{"formula": "Si_C near the interface of SiO2 on polar 4H-SiC faces, structure model 3", "case": "5.8 Å into 4H-SiC from interface 2 (C face, (000-1), 4H-SiC/SiO2), site bonded to 4 Si", "xc": "r2SCAN", "remark": "one site in one model; the same calculation in HSE06 missed its lab check", "transition level above valence band of 4H-SiC (+1/0) [eV]": 0.11}